Simulation summary

Formula, Symmetry, System, Method, Remark, Ionization energy [eV], measured
PtS2SeSnTe, -, atomically thin sheet, DFT (LDA), -, 5.11, -
PbS2Sn, "Amm2, No. 38", "(010) slab, 4.1 Å film", rVV10, -, 5.19, -
C2Ge2Si3Sn, "P3m1, No. 156", "(11-20) slab, 7.3 Å film", DFT (PBE), -, 4.33, -
Li3Cl2I, I4/mmm, "(100) surface, 11.6 Å film", LAK, -, 5.34, -
hexagonal germanium dioxide, -, "(0001) slab, 7.5 Å film", DFT (PBEsol), -, 8.03, -
sodium bismuth sulfide, -, "(11-20)-oriented film, about 8 Å thick ({110} on the underlying cubic axes), with Y for the outermost Bi", hybrid DFT (HSE06), -, 5.50, -
ilmenite-type LiNbO3, R-3, "(10-11) surface, 4.3 Å film", rev-vdW-DF2, -, 7.38, -
ordered Zr0.5Ti0.5O2, "C2/m, No. 12", "(110) slab, 11.0 Å film", r2SCAN+D3(BJ), -, 7.33, -
boron nitride, "Fmm2, No. 42", "atomically thin sheet, 3 layers", HSE06@PBE, -, 6.51, -
InKTe2, "I4/mcm, No. 140", "(101) slab, 8.5 Å film", HSE06@PBE, -, 5.23, -
cinnabar (mercury sulfide), "P3_221, No. 154", "(10-10) slab, 4.8 Å film", hybrid DFT (HSE06), doubtful: a label or description may not fit the structure that was computed, 6.55, HgS (phase not stated): ionisation energy = 5.9 eV (photoelectric threshold)
ordered InTe0.5Se0.5, "P6_3mc, No. 186", "atomically thin sheet, 2 layers", rev-vdW-DF2, doubtful, 5.29, -
3R-molybdenum ditelluride, "R3m, No. 160", "atomically thin sheet, 2 layers", DFT (r2SCAN), doubtful, 5.02, "MoTe2 (P63/mmc): ionisation energy = 4.9 eV ((0001) face, photoemission)"
SeTeW, -, atomically thin sheet, DFT (r2SCAN), -, 4.93, -
Li2MnO2, "P-3m1, No. 164", "(0001) slab, 5.2 Å film", PW91, -, 1.73, -
silver perrhenate, "I4_1/a, No. 88", "(001) slab, 11.3 Å film", SCAN, -, 7.36, -
ordered In0.6Al0.4As, "R3m, No. 160", "(11-20) slab, 4.2 Å film", DFT (r2SCAN), -, 5.57, -
potassium metaantimonate, "R-3, No. 148", "(10-11) slab, 9.1 Å film", PBEsol+D3, -, 4.29, -
ordered SiAs0.5P0.5, -, "neutral P-on-As antisite defect (PAs) (site 2 of 3) in a sheet, 36-atom cell", DFT (LDA), doubtful, 5.91, -
anhydrite (CaSO4), Cmcm, "(100) surface, 3.5 Å film", DFT (LDA), -, 7.45, -
ordered In0.2Al0.8P, "R3m, No. 160", "(11-20) slab, 3.9 Å film", PBE+D3(BJ), -, 6.18, -
ScFeCl6, R3, "sheet, 2 layers", DFT (LDA), -, 7.42, -
magnesium orthostannate, "Pbam, No. 55", "(100) slab, 7.8 Å film", HSE06@PBE, -, 7.87, -
ordered CdS0.5Se0.5, "P4/mmm, No. 123", "(110) slab, 5.5 Å film", PBE+D3, -, 5.34, -